Computed values

| formula | space group | theory | theoretical least direct gap [eV] | experiment |
|---|---|---|---|---|
| LiF | R-3m, No. 166 | HSE06 | 11.51 | LiF (rock salt, Fm-3m): band gap = 13.7 eV (mostly low-temperature values) |